formula	symmetry	method	result
SrGa	Cmcm	r2SCAN	resistivity–mean free path product along the worst axis 35.7 ×10⁻¹⁶ Ω m²
La5Cu2Bi	I4/mcm	r2SCAN	resistivity–mean free path product along the worst axis 28.0 ×10⁻¹⁶ Ω m²; spin polarisation of the current -9 %
tetragonal lanthanum yttrium platinum germanide La2YPt3Ge4	P-4m2	r2SCAN	resistivity–mean free path product along the worst axis 83.1 ×10⁻¹⁶ Ω m²
monoclinic lanthanum cobalt antimonide La4CoSb	P21/m	r2SCAN	resistivity–mean free path product along the worst axis 73.1 ×10⁻¹⁶ Ω m²
hexagonal Zr-Ru-Sn compound ZrRuSn	P-62m	r2SCAN	resistivity–mean free path product along the worst axis 119 ×10⁻¹⁶ Ω m²
monoclinic V6BC3	P21/m	r2SCAN	resistivity–mean free path product along the worst axis 21.5 ×10⁻¹⁶ Ω m²
Hf2Cu2Sn	Cmmm	r2SCAN	resistivity–mean free path product along the worst axis 17.3 ×10⁻¹⁶ Ω m²
tetragonal Mg-Pt-Sn compound Mg5Pt4Sn	P4/mmm	r2SCAN	resistivity–mean free path product along the worst axis 15.7 ×10⁻¹⁶ Ω m²
Zr3Ru4Al	Pmmm	r2SCAN	resistivity–mean free path product along the worst axis 25.9 ×10⁻¹⁶ Ω m²
tetragonal Hf-Pd-Al compound HfPd5Al4	P4/mmm	r2SCAN	resistivity–mean free path product along the worst axis 22.7 ×10⁻¹⁶ Ω m²
orthorhombic magnesium ruthenium silicide MgRu2Si	Cmcm	r2SCAN	resistivity–mean free path product along the worst axis 37.8 ×10⁻¹⁶ Ω m²
Ti10PtSb5	I422	r2SCAN	resistivity–mean free path product along the worst axis 54.7 ×10⁻¹⁶ Ω m²